Computed values

Compound & Space group & Case & Method & Remark & Energy of substitution [eV] \\
\hline
TaNbP2 & Pc & Si substituting for P (next to 1 Nb and 5 Ta), 1 in 16 & PBEsol & - & 1.65 \\
LaScTiIr2 & I-4m2 & Hf substituting for Sc, 1 in 5 & HSE06 & - & 0.05 \\
Ta4Nb3V & P4/mmm & Pb-on-Nb substitution (Pb_Nb) (14-fold site), sublattice concentration 1/12 & HSE06 & - & -0.05 \\
Ti2MnSe6 & C2/m & vanadium-on-Ti substitution, sublattice concentration 1/6 & r2SCAN+rVV10 & - & 1.35 \\
Ir3PtGe4 & Pm & Al-on-Ge substitution (Al_Ge) (next to 4 Ir and 2 Pt), sublattice concentration 1/16 & PBEsol & - & -0.40 \\
PdCoO2 delafossite & - & Sc-on-Co substitution (Sc_Co), sublattice concentration 1/7 & r2SCAN & - & -4.95 \\
Y3Pt2Ni & P2_1/m & Ca-on-Y substitution (Ca_Y) (next to 1 Ni and 6 Pt), sublattice concentration 1/12 & PET-OMat-S (machine-learned potential) & - & 0.70 \\
PtAg & Pmmn & Au-on-Ag substitution (Au_Ag), sublattice concentration 1/16 & OFR2 & doubtful: it includes the strain energy of another functional's geometry & 0.07 \\